Calculated properties

barium lanthanum tantalum oxide Ba2LaTaO6 [R-3], Zr_La, 1 in 4
functional: r²SCAN
calculated largest energy gap near the Fermi level: 3.606 eV
calculated energy gap between occupied and unoccupied states: 0.000 eV

LiNbO3-type MgTiO3 [R3c], Na substituting for Mg, 1 in 8
functional: LDA
total spin magnetic moment of the cell: 0.973 μB
maximum site-projected spin moment: 0.130 μB

Nb8Au [I4/mmm], (110) surface, 6.8 Å film
functional: HISS
remark: doubtful: it includes the strain energy of another functional's geometry
E_surf: 2.90 J/m^2

indium gallium aluminum telluride In2GaAlTe4 [I-42m], Cd_In, 1 in 8
functional: r²SCAN
remark: doubtful: the cell's symmetry or starting geometry may have kept it from a lower structure
substitution energy: 0.73 eV